DFT results

formula	case	theory	remark	result
a-InZnO (In:Zn = 1:3)	In atom (bonded to 6 O at 2.07 to 2.33 Å), quenched structure 5, no defects	LAK on r²SCAN geometries	such values missed their lab check, which had only other elements; a learned potential made the glass	quadrupole coupling C_Q of ¹¹⁵In -162 MHz
dehydrated a-SiO₂ (strained, exposed Si sites, 1.4 free OH nm⁻²)	C atom (in C2H6Al; bonded to 3 H and Al; one of 2 alike) of the adsorbed product of the step O-H* + AlMe3 → O-AlMe2* + CH4, surface coverage 0.69 nm⁻²	r²SCAN ΔSCF on r²SCAN+rVV10 geometries	its lab check passed, but had no case like this; one small patch, and a learned potential made the glass; the surface is metastable, as it has a lower form; the product may have lower forms	core-level C 1s binding energy (from the vacuum level of the adsorbate-free surface, calibrated to one measured line) 288.67 eV